Calculated properties

According to TASK, an O vacancy with 2 N in place of 2 O beside it near the interface of amorphous Al2O3 on amorphous InGa3Zn2O8 (0.3 Å from interface 1 on the amorphous InGa3Zn2O8 side) (remark: one site in one model; a metastable level in HSE06; includes a wider rearrangement of the stack; the same calculation in HSE06 missed its lab check) has a Fermi level above the amorphous InGa3Zn2O8 VBM at which charge states +3 and +2 have equal formation energy of 1.75 eV and a Fermi level above the amorphous InGa3Zn2O8 VBM at which charge states +2 and +1 have equal formation energy of 0.49 eV.